Simulation summary

formula & symmetry & case & lab value & functional & remark & result \\
\hline
Ra3Cr2S6 & R-3c & - & - & r2SCAN & - & cutoff MFP giving half of the total lattice thermal conductivity at 300 K by the BTE with the r2SCAN meta-GGA 24.4 nm; 4ph scattering rate Γ$_{4ph}$ normalised by the total rate for heat-carrying modes at 300 K (BTE with r2SCAN force constants) 4.9 % \\
AlB2-type manganese diboride & - & - & - & PBEsol & - & phonon-limited current spin polarization P, maximized over direction 0.00 %; abs(mean current spin polarization), e–ph scattering only 0.00 %; electrical resistivity due to phonon scattering at 300 K along the least resistive direction 20.89 μΩ cm \\
K5Sn2 & R-3m & - & - & r2SCAN+rVV10 & the magnetic order is undecided & net spin moment 0.08 μB/atom \\
InGeTe$_{3}$ & P-31m & - & - & HSE06 with spin-orbit coupling where it matters, at 300 K & - & electron density-of-states effective mass (HSE06) 0.24 mₑ \\
Ag$_{2}$BeSiTe$_{4}$ & I-4 & - & - & r2SCAN+rVV10 & - & κ$_{ph}$,a (300 K, r2SCAN BTE) 1.57 W m-1 K-1; lattice contribution to the thermal conductivity along b at 300 K (Boltzmann transport, r2SCAN meta-GGA) 1.57 W m-1 K-1; lattice thermal conductivity along the c axis at 300 K (BTE, r2SCAN) 1.31 W m-1 K-1; cutoff MFP giving half of the total lattice thermal conductivity at 300 K by the BTE with the r2SCAN meta-GGA 38.2 nm; isotopically pure average lattice thermal conductivity at 300 K (r2SCAN, BTE) 1.50 W m-1 K-1; 4ph scattering rate Γ$_{4ph}$ normalised by the total rate for heat-carrying modes at 300 K (BTE with r2SCAN force constants) 23.0 % \\
SrNi4O8 & C2/m & - & - & r2SCAN+U & - & bulk elastic modulus 93 GPa \\
AlB2-type yttrium diboride & - & - & linear thermal expansion coefficient 9.4 10⁻⁶/K (along a, 300 to 900 K) & r2SCAN, quasi-harmonic to first order & - & α$_{V}$/3 at 300 K (r2SCAN) 6.7 ×10⁻⁶ K⁻¹; mean linear CTE (300–1000 K, r2SCAN) 8.4 ×10⁻⁶ K⁻¹; r2SCAN Grüneisen parameter γ at 300 K 1.31; isochoric temperature derivative of pressure at 300 K from r2SCAN 3.26 MPa/K \\
ScTi$_{2}$N$_{2}$ & Immm & - & - & r2SCAN & - & calculated E$_{g}$ 0.00 eV \\
Y$_{2}$SnTe & R-3m & - & - & r2SCAN & - & mass per unit volume 5.81 g/cm³; formation energy ΔE$_{cp}$ relative to the most competing phases 10 meV/atom; cohesive energy 4.71 eV/atom; D(E$_{F}$) 0.15 per eV per atom \\
KDyCu$_{6}$O$_{8}$ & Pm-3 & - & - & r2SCAN+U & - & bulk elastic modulus 158 GPa \\
ordered Mg$_{0.125}$Zn$_{0.875}$Se & F-43m & - & - & G0W0 with the Wannier-Mott model (from r2SCAN) & with the binding by the Wannier-Mott model & calculated optical energy gap from BSE on top of G0W0 2.78 eV \\
Sc3Sb2Se & Immm & - & - & PBEsol & - & volume per atom 22.8 Å³ per atom \\
ordered Cs$_{0.5}$Na$_{0.5}$F & Cmcm & - & - & the Bethe-Salpeter equation for an X-ray absorption spectrum (on r2SCAN's bands) & at one of F's 2 sites & X-ray absorption cross section at the first maximum of the fluorine K edge from the Bethe–Salpeter equation 2.14 Mb \\
Lu$_{3}$Os$_{3}$Ga$_{8}$Sb & Pm-3m & temperature: 300, mass of: Lu, mass: 45.0 & - & Boltzmann equation in the hybrid HSE06, with Lu's mass set to 45 & without scattering by electrons; metallic, and in good metals electrons carry most of the heat; the lattice part leaves out scattering by electrons, so may be too high & κ$_{ph}$,b (300 K, HSE06 BTE, modified mass for one atomic species) 3.43 W m-1 K-1; κ$_{ph}$ parallel to c at 300 K from the Peierls–Boltzmann equation at the HSE06 level, with one element assigned a different mass 3.43 W m-1 K-1 \\
O1-lithium titanium disulfide & - & - & - & G₀W₀@r2SCAN & - & G0W0 band narrowing at the Fermi level (r2SCAN starting point) 10 %; occupied bandwidth from G₀W₀ on top of r²SCAN 6.97 eV; quasiparticle residue Z$_{F}$ at the Fermi surface in G₀W₀ starting from r2SCAN 0.545 \\
MgHgO2 & R-3m & - & - & r2SCAN & - & phonon thermal conductivity κ$_{ph}$ in the direction where it is highest, from the Boltzmann equation with r2SCAN at 300 K 28.94 W m-1 K-1 \\